DFT results

formula, functional, magnetization M [Bohr magnetons per atom], expt.
B27 iron monoboride, PBE, 0.59, saturation moment per atom 0.56 μB (extrapolated to 0 K)